{"compound": "Zr₂Sn", "space_group": "P6₃/mmc", "method": "r2SCAN", "energy relative to the I4/mcm phase [meV/atom]": -30.53}
{"compound": "Al₂Cu", "space_group": "I4/mmm", "method": "N12-SX", "remark": "doubtful: it includes the strain energy of another functional's geometry", "energy relative to the I4/mcm phase [meV/atom]": 46.09}
{"compound": "TlSe-type InGaSe2", "space_group": "I4/mcm", "system": "started as I4cm", "method": "HSE03", "remark": "doubtful: it includes the strain energy of another functional's geometry", "energy relative to the I4/mcm phase [meV/atom]": -33.16}
{"compound": "FeGe₂", "space_group": "P4₂/mnm", "method": "HISS", "remark": "doubtful: it includes the strain energy of another functional's geometry", "energy relative to the I4/mcm phase [meV/atom]": 287.2}
{"compound": "ordered In₀.₅Al₀.₅S", "space_group": "I4̄2d", "method": "HSE06", "remark": "doubtful: it includes the strain energy of another functional's geometry", "energy relative to the I4/mcm phase [meV/atom]": 120.0}
{"compound": "InAlTe2", "space_group": "Pnma", "method": "TM", "remark": "doubtful: it includes the strain energy of another functional's geometry", "energy relative to the I4/mcm phase [meV/atom]": 86.89}
{"compound": "Zr₂Si", "space_group": "I4/mmm", "method": "SevenNet-l3i5 (machine-learned potential)", "energy relative to the I4/mcm phase [meV/atom]": 116.4}
{"compound": "CdI2-type SnSe₂", "method": "LDA", "energy relative to the I4/mcm phase [meV/atom]": -110.0}
{"compound": "Hf₂Si", "space_group": "P6̄2m", "method": "TPSS", "remark": "doubtful: it includes the strain energy of another functional's geometry", "energy relative to the I4/mcm phase [meV/atom]": 77.21}
{"compound": "Co₂B", "space_group": "Pnma", "method": "SevenNet-l3i5 (machine-learned potential)", "remark": "doubtful: it relaxed to a cell whose proportions differ from the given one's by over 8%", "energy relative to the I4/mcm phase [meV/atom]": 29.04}
{"compound": "SiS₂", "space_group": "Pa3̄", "method": "HSE06+D3(BJ)", "remark": "doubtful: it includes the strain energy of another functional's geometry", "energy relative to the I4/mcm phase [meV/atom]": 424.1}
{"compound": "cubic perovskite BaZrO₃", "system": "initial structure: P4/mbm", "method": "MACE-MPA-0 (machine-learned potential)", "energy relative to the I4/mcm phase [meV/atom]": 0.34}